DFT results

Pt$_2$HfSc$_2$ (#127) by DFT (r2SCAN) => imaginary part of the dielectric constant due to interband transitions at 0.5 eV 70, imaginary part of the dielectric constant due to interband transitions at 0.75 eV 47, imaginary part of the dielectric constant due to interband transitions at 1 eV 53, imaginary part of the dielectric constant due to interband transitions at 1.25 eV 35, imaginary part of the dielectric constant due to interband transitions at 1.5 eV 31, imaginary part of the dielectric constant due to interband transitions at 2 eV 17